Computed values

compound & symmetry & case & functional & remark & result \\
\hline
copper & Fm$\bar{3}$m & (111) cleavage with B occupying interstitial sites on the fracture plane, 4.52 B per nm² or 1 per 4 primitive cells of the plane, neutral cell, cut between atomic planes 2.06 Å apart, with B on the relaxed surface after cleaving & DFT (r2SCAN) & - & work function Φ (of the face with B) 4.66 eV \\
diamond cubic silicon & - & Ta$_{i}$ defect, net spin 2 μB at charge +1 and 1 μB at charge 0 & DD-r2SCAN & the spin is unsure; such values missed their lab check & vertical emission energy for radiative capture of an electron by the defect in charge state +1 0.48 eV; vertical photoionisation energy for electron release from charge state 0 0.64 eV; vertical transition energy for radiative hole capture, initial charge state 0 0.51 eV; vertical absorption energy for exciting a valence band electron to the defect at charge +1 0.67 eV \\
gallium zinc oxide (amorphous, 5 Ga per 1 Zn) & - & Zn atom (neighbours O at 1.89, 1.91 and 1.93 Å; nearest metal Ga at 2.97 Å; 2.3 Å from the defect) at an O vacancy (charge +1; the missing O was bonded to 1 Ga and 2 Zn; nearest metals Ga at 1.9 Å, Zn at 2.3 Å, Zn at 2.5 Å, Ga at 3.3 Å and Ga at 3.5 Å) & DFT (r2SCAN) & not checked against measurements; a learned potential made the glass; the isotropic part lacks core polarization; this form is never the stable one in HSE06 & a$_{iso}$(⁶⁷Zn) 29.5 MHz; principal ⁶⁷Zn hyperfine coupling constant of smallest magnitude 26.6 MHz; ⁶⁷Zn hyperfine principal value (intermediate in magnitude) 26.9 MHz; principal ⁶⁷Zn HFCC (largest in magnitude) 35.1 MHz \\
gaseous MgCp(SiMe3) & - & - & PBE0-D3(BJ) & - & total dipole moment 0.53 D; ε$_{HOMO}$ -6.08 eV; computed ε$_{LUMO}$ − ε$_{HOMO}$ 5.73 eV; zero-point vibrational energy (ZPVE) 511.6 kJ/mol; standard-state entropy at 298 K 489 J/(mol K); strongest IR band position (harmonic) 800 1/cm \\
Sr-doped m-ZrO$_2$ (P21/c), 3.12 cat% Sr, with 1.56% compensating O vacancies & - & clamped to the polar phase's (001) plane at +1% biaxial strain, in its own lowest orientation, one quasi-random Zr31SrO63 cell & r2SCAN+rVV10 & not checked against measurements & energy above the polar Pca2_1 film -22.5 meV per formula unit \\
amorphous multicomponent oxide with In, Ga and Zn cations in a mole ratio of 1:1:2 & - & O atom (bonded to 1 In, 2 Ga and 1 Zn at 1.94 to 2.22 Å), defect-free, quenched sample 1 & r2SCAN with semicore states & such values missed their lab check; a learned potential made the glass & C_Q(¹⁷O) -1.43 MHz \\
Mo(C$_6$H$_6$)$_2$* → Mo(C$_6$H$_6$)* + C$_6$H$_6$* on Mo(110) with 1.7 C$_6$H$_6$/nm² preadsorbed & - & 1.75 nm² cell & optB88-vdW//rev-vdW-DF2 & the same calculation in rev-vdW-DF2 missed its lab check on clean surfaces' barriers; DFT didn't follow the whole path & saddle-point energy with respect to the gaseous reactant -1.98 eV \\
parallel-stacked PtSe$_2$ (top)/GaSe (bottom) bilayer in the AbbA BcA configuration & - & sites lettered from the bottom, anions in capitals, strained to a common lattice & rev-vdW-DF2 with spin-orbit coupling & not checked against measurements & VBM relative to the vacuum level above (at 0.25 of the way from Γ to K) -5.578 eV; layer-projected weight of the valence band maximum (VBM) on layer 1 from the bottom 30 %; layer-projected weight of the valence band maximum (VBM) on layer 2 from the bottom 70 %; CBM energy vs. the upper vacuum level (at 0.48 of Γ→M) -4.563 eV; projected weight of the lowest-energy conduction band state on layer 1 from the bottom 7 %; projected weight of the lowest-energy conduction band state on layer 2 from the bottom 93 % \\
an isolated pair of neutral N and K atoms & - & lowest electronic state found, head-on collision, by centre-of-mass energy & scalar-relativistic CCSD(T) & not checked against measurements & minimum interatomic separation R$_{min}$ in a collision at 1000 eV 0.3341 Å; minimum interatomic separation R$_{min}$ in a collision at 3000 eV 0.2023 Å \\
bcc Mo(110) / C11b WSi2(110) junction & - & listed from the bottom up, matched at 10:4 surface cells, strained by up to 0.7%, each crystal's close-packed rows turned from the last one's by 5° & DFT (PBEsol) & the same calculation in r2SCAN missed its lab check; an idealized interface; a lower structure may exist & W$_a$ for WSi$_2$ over Mo 4.75 J/m2 \\
melt-quenched amorphous InGaZnO$_4$ (quench rate 3 K/ps) & - & O atom (neighbours Ga at 1.86 Å (which has 5 O), In at 2.10 Å (5 O), In at 2.10 Å (5 O); 2.57 Å from the defect) at an O vacancy (charge 0; the missing O was bonded to 3 In and 1 Zn; nearest metals In at 1.4 Å, In at 2.0 Å, In at 2.7 Å, Zn at 2.7 Å and Ga at 3.1 Å) & r2SCAN ΔSCF & not checked against measurements; a learned potential made the glass; it may ionize in a larger cell & O 1s chemical shift in binding energy, referenced to the average of all O sites in the defect-free film -0.47 eV \\
monoclinic hafnium oxide & - & (F$_{O}$ + V$_{O}$) complex, charge 0, spin 1/2, on the O site with 4 Hf at a mean 2.20 Å and the O site with 3 Hf at a mean 2.08 Å, about C1 symmetry, nucleus: Hf with 5 O at 2.09 to 2.22 Å and 1 F at 2.21 Å, with the most spin & hybrid DFT (HSE06) & hardly checked against measurements for such a metal; the orbital term is left out, and may be large; the isotropic part lacks core polarization & smallest-magnitude principal value of the ¹⁷⁷Hf hyperfine tensor 3.32 MHz; ¹⁷⁷Hf A-tensor eigenvalue of intermediate magnitude -15.3 MHz; ¹⁷⁷Hf HFC principal value A$_{ii}$ (greatest in magnitude) -27.5 MHz \\
atomic H adsorbed on bare amorphous Al$_2$O$_3$ & - & coverage 0.90 per nm² & r2SCAN+rVV10 & a self-trapped state could be lower; the gap nearly closes, so it's sensitive to the cell and method; one small patch, and a learned potential made the glass & min. d(H–O), adsorbate H to surface O 0.96 Å \\
gaseous Si(OMe)3 & - & name: trimethoxosilicon & binary-encounter-Bethe (BEB) theory on Hartree-Fock orbitals with an ωB97M-V threshold & not checked against measurements & 50 eV total electron ionisation (EI) cross-section 13.7 Å²; 70 eV total electron ionisation (EI) cross-section 15.0 Å²; 100 eV total electron ionisation (EI) cross-section 15.1 Å²; 200 eV total electron ionisation (EI) cross-section 12.4 Å²; 500 eV total electron ionisation (EI) cross-section 7.50 Å²; 1000 eV total electron ionisation (EI) cross-section 4.60 Å² \\
gas-phase reaction Zr(SiMe3)Cl3 → ZrCl3 + SiMe3 & - & - & a collision-limit estimate on ωB97M-V//PBE0-D3(BJ) & not checked against measurements & log10 of the upper limit to the high-pressure-limit rate constant (s⁻¹) at 200 °C -6.7; log10 of the upper limit to the high-pressure-limit rate constant (s⁻¹) at 300 °C -2.2; log10 of the upper limit to the high-pressure-limit rate constant (s⁻¹) at 400 °C 1.0 \\
surface reaction Ir(CH$_2$CHCH$_2$)$_3$(ads) + O(ads) → Ir(CH$_2$CHCH$_2$)$_2$(CH$_2$CCH$_2$)(ads) + OH(ads) on Ir(111) & - & - & rev-vdW-DF2 & this method missed its lab check; a lower path, on which other bonds change too, may exist & activation energy E$_a$ (reference: reactants adsorbed separately) 1.10 eV \\
4H-silicon carbide & - & Ge$_{C}$ defect, 4H polytype, hexagonal (h) C site, neutral & HSE06 (partly with r2SCAN force constants) + T-matrix & not checked against measurements & ν$_{res}$ for phonon scattering 5.2 THz \\
ruthenium aluminide & Pm$\bar{3}$m & B bound to the Al vacancy, B next to 8 Ru and 6 Al, including the vacancy's formation, B taken from α-rhombohedral B, removed Al referred to the pure element & RPBE on rescaled r2SCAN geometries & not checked against measurements & E$_{sol}$ (no ZPE) 2.05 eV \\
carbon & Fd$\bar{3}$m & Co$_{i}$ defect & G0W0@r2SCAN + r2SCAN relaxation energies & a lower state may be missing; less sure for a partly filled d or f shell; the host's gap may be too narrow; not converged with the cell's size; not checked against measurements & acceptor ionization energy (0/-) 3.35 eV \\
monoclinic zirconia & P2$_1$/c & Au$_{i}$ defect, in the lowest form on its migration path & DFT (PBEsol) & a rival form or path lies close; not checked against measurements & trace of the relaxation volume tensor for q = +3, E$_F$ at the VBM 12.9 Å³; relaxation volume in charge state +3 with the Fermi level at the conduction band minimum 15.7 Å³ \\
As substituting for one Al atom at a depth of 2.5 Å in Al/Sc-terminated Al$_3$Sc(111) & - & - & BEEF-vdW on rescaled rev-vdW-DF2 geometries & the same calculation in rev-vdW-DF2 missed its lab check on pure metals & energy change on replacing one aluminum atom with arsenic drawn from gaseous AsH$_3$ less 3/2 H$_2$, the removed atom going to solid aluminum -0.90 eV; energy of segregation from the corresponding site 4.9 Å deep to this site (negative if favorable) -0.28 eV \\
Ru(0001)-(2×2)-O (0.25 ML, hcp sites) after adsorption of 15.9 F/nm² & - & reaction F(g) → F(surface), 1.01 nm² cell & RPBE//r2SCAN+rVV10 & r2SCAN+rVV10 missed its lab check; a rebuilt layer, which a real surface needn't reach & mean ΔE$_{rxn}$ from zero up to this coverage -3.06 eV \\
a Ge dangling bond (backed by two Si and one Ge) near the interface of SiO2 on relaxed Si0.5Ge0.5(001) & - & 0.9 Å into the Si0.5Ge0.5 from interface 1, total charge 0, reaction: Ge• + H2O → Ge-OH + H & HSE06 + transition-state theory with a kT/h prefactor & one path at one site in one model; the released atom ends up bonded, not free; the products have a lower arrangement; not checked against measurements & log10 of the ZPE-corrected reverse rate constant in s⁻¹ at 125 °C 8.6; log10 of the ZPE-corrected reverse rate constant in s⁻¹ at 400 °C 10.6 \\
diamond-cubic germanium & - & V$_{Ge}$ defect, in its lowest form at each charge & DFT (r2SCAN) & the spin is unsure & trace of the relaxation volume tensor for q = -2, E$_F$ at the VBM -17.9 Å³; relaxation volume in charge state -2 with the Fermi level at the conduction band minimum -32.8 Å³; (dE_f/dε_∥)_min over orientations, (001) biaxial strain, tension positive, q = -2, E$_F$ = E$_{VBM}$ 66 meV/%; maximum dE_f/dε over defect orientations for biaxial tensile strain in the (001) plane, q = -2, E$_F$ at the VBM 181 meV/%; strain derivative of the defect formation energy for uniaxial stress along [110] (tensile strain positive), charge state -2, E$_F$ at the VBM, minimum over defect orientations 32 meV/%; maximum strain derivative of the defect formation energy over orientations, uniaxial tension along [110], charge state -2, Fermi level at the VBM 89 meV/% \\